## α-cristobalite SiO2(101) surface with 2.4 trimethylsiloxy and 2.4 OH groups per nm², band of the antisymmetric Si-C stretch of CH3 bonded to Si (mixed with the rock of CH3 bonded to Si; 3 modes per cell), 1.6 nm² cell
PBEsol results
remark: such values missed their lab check in r2SCAN+rVV10; one of several forms of this termination; less sure, as it couples to atoms that were held
intensity-weighted average harmonic wavenumber: 671 cm^-1